{"formula": "CuIr₂Nb", "sg": "I4/mmm", "xc": "PET-OMat-S (machine-learned potential)", "single-crystal elastic constant C44 [GPa]": 123.1, "Poisson's ratio (Hill)": 0.323}
{"formula": "KHBr₂", "sg": "I4/mcm", "xc": "WC", "single-crystal elastic constant C44 [GPa]": 5.55, "Poisson's ratio (Hill)": 0.266, "isotropic aggregate V_P [km s⁻¹]": 2.790, "polycrystalline shear wave velocity [km s⁻¹]": 1.575, "Debye characteristic temperature from elastic data [K]": 173.2}
{"formula": "Fe2PtNi", "sg": "I-4m2", "xc": "PET-OMat-S (machine-learned potential)", "single-crystal elastic constant C44 [GPa]": 92.46, "Poisson's ratio (Hill)": 0.336, "isotropic aggregate V_P [km s⁻¹]": 4.705, "polycrystalline shear wave velocity [km s⁻¹]": 2.341, "Debye characteristic temperature from elastic data [K]": 335.4}
{"formula": "Ag₂MgSiS₄", "sg": "I-42m", "xc": "PET-MAD-S 1.6+D3(BJ) (machine-learned potential)", "single-crystal elastic constant C44 [GPa]": 16.26, "largest normal-mode wavenumber at the simulation cell's Brillouin-zone center [cm^-1]": 504.8, "Poisson's ratio (Hill)": 0.391, "isotropic aggregate V_P [km s⁻¹]": 4.611, "polycrystalline shear wave velocity [km s⁻¹]": 1.948, "Debye characteristic temperature from elastic data [K]": 236.6}
{"formula": "AlAuNb", "sg": "I4mm", "xc": "PET-MAD-S 1.6 (machine-learned potential)", "single-crystal elastic constant C44 [GPa]": 90.16, "Poisson's ratio (Hill)": 0.340, "isotropic aggregate V_P [km s⁻¹]": 4.534, "polycrystalline shear wave velocity [km s⁻¹]": 2.235, "Debye characteristic temperature from elastic data [K]": 292.6}
{"formula": "LN-type SnZnO₃", "xc": "SevenNet-0 (machine-learned potential)", "single-crystal elastic constant C44 [GPa]": 60.67, "Poisson's ratio (Hill)": 0.330, "isotropic aggregate V_P [km s⁻¹]": 6.246, "polycrystalline shear wave velocity [km s⁻¹]": 3.148, "Debye characteristic temperature from elastic data [K]": 462.2}
{"formula": "Co3Ni2", "sg": "R-3m", "xc": "EAM (force field)", "single-crystal elastic constant C44 [GPa]": 59.78, "Poisson's ratio (Hill)": 0.326, "isotropic aggregate V_P [km s⁻¹]": 5.542, "polycrystalline shear wave velocity [km s⁻¹]": 2.816, "Debye characteristic temperature from elastic data [K]": 421.7}
{"formula": "Mn2FeCo", "sg": "I4/mmm", "xc": "MEAM (force field)", "single-crystal elastic constant C44 [GPa]": 74.51, "Poisson's ratio (Hill)": 0.357, "isotropic aggregate V_P [km s⁻¹]": 5.519, "polycrystalline shear wave velocity [km s⁻¹]": 2.606, "Debye characteristic temperature from elastic data [K]": 384.1}
{"formula": "FePt2Au", "sg": "R-3m", "xc": "PET-OMat-S (machine-learned potential)", "single-crystal elastic constant C44 [GPa]": 30.28, "Poisson's ratio (Hill)": 0.373, "isotropic aggregate V_P [km s⁻¹]": 3.737, "polycrystalline shear wave velocity [km s⁻¹]": 1.679, "Debye characteristic temperature from elastic data [K]": 226.4}
{"formula": "InRh₅Ta₄", "sg": "P4/mmm", "xc": "MACE-MPA-0 (machine-learned potential)", "single-crystal elastic constant C44 [GPa]": 75.46, "Poisson's ratio (Hill)": 0.346, "isotropic aggregate V_P [km s⁻¹]": 4.570, "polycrystalline shear wave velocity [km s⁻¹]": 2.219, "Debye characteristic temperature from elastic data [K]": 293.3}
{"formula": "Zn₂NiCo", "sg": "Fm-3m", "xc": "PBEsol", "single-crystal elastic constant C44 [GPa]": 133.5, "Poisson's ratio (Hill)": 0.317, "isotropic aggregate V_P [km s⁻¹]": 5.575, "polycrystalline shear wave velocity [km s⁻¹]": 2.887, "Debye characteristic temperature from elastic data [K]": 427.8}
{"formula": "VMo3N4", "sg": "P-6m2", "xc": "PET-OMAD-S (machine-learned potential)", "single-crystal elastic constant C44 [GPa]": 140.5, "largest normal-mode wavenumber at the simulation cell's Brillouin-zone center [cm^-1]": 577.3, "energy of mixing ΔE_mix (reference states: MoN and VN, both in space group P-6m2) [meV/atom]": -19.55, "Poisson's ratio (Hill)": 0.295, "isotropic aggregate V_P [km s⁻¹]": 7.867, "polycrystalline shear wave velocity [km s⁻¹]": 4.241}